amorphous InGaZnO4 of low density (5.53 g/cm³), O atom (bonded to 3 In; 2.79 Å from the defect) at interstitial H (charge -1; as H on metal; nearest metals Zn at 1.6 Å, Ga at 2.0 Å, Zn at 3.0 Å, Zn at 3.1 Å and In at 3.2 Å); r2SCAN meta-GGA (remark: not checked against measurements; a learned potential made the glass; usually not the lowest form at this charge; without the cell's charged background, about 0.2 eV higher per unit of positive charge; with the core hole its sign may differ); initial-state O 1s core-level binding energy shift relative to the O average in the defect-free film: -0.43 eV; initial-state O 1s core-level binding energy shift relative to the same atom in the defect-free structure: -0.01 eV
amorphous In-Ga oxide (In:Ga = 3:1), O atom (bonded to 3 In and 1 Ga; 3.84 Å from the defect) at interstitial H (charge -1; as a hydroxyl; nearest metals In at 2.7 Å, In at 2.7 Å, In at 2.7 Å, In at 2.8 Å and In at 2.9 Å); r2SCAN meta-GGA (remark: not checked against measurements; a learned potential made the glass; it may ionize in a larger cell; metals trap two of the electrons, and in HSE06 such forms are almost never as stable as charge +1; without the cell's charged background, about 0.2 eV higher per unit of positive charge; with the core hole its sign may differ); initial-state O 1s core-level binding energy shift relative to the O average in the defect-free film: 0.45 eV; initial-state O 1s core-level binding energy shift relative to the same atom in the defect-free structure: 0.34 eV
In₂O₃ in the amorphous phase, O atom (bonded to 4 In; 3.36 Å from the defect) at an O vacancy (charge +2; the missing O was bonded to 3 In; nearest metals In at 2.5 Å, In at 2.9 Å, In at 3.2 Å, In at 3.6 Å and In at 3.8 Å); r2SCAN meta-GGA (remark: not checked against measurements; a learned potential made the glass; includes a lasting rearrangement of the glass; without the cell's charged background, about 0.2 eV higher per unit of positive charge; with the core hole its sign may differ); initial-state O 1s core-level binding energy shift relative to the O average in the defect-free film: 0.67 eV; initial-state O 1s core-level binding energy shift relative to the same atom in the defect-free structure: -0.04 eV
non-crystalline In-Zn oxide of metal composition In:Zn = 1:5, O atom (bonded to 2 In and 2 Zn; 2.72 Å from the defect) at an O vacancy holding one H (charge +1; as H on metal; the missing O was bonded to 3 In; nearest metals In at 2.1 Å, In at 2.2 Å, In at 2.9 Å, In at 3.5 Å and Zn at 3.6 Å); r2SCAN meta-GGA (remark: not checked against measurements; a learned potential made the glass; without the cell's charged background, about 0.2 eV higher per unit of positive charge; with the core hole its sign may differ); initial-state O 1s core-level binding energy shift relative to the O average in the defect-free film: 0.41 eV; initial-state O 1s core-level binding energy shift relative to the same atom in the defect-free structure: 0.33 eV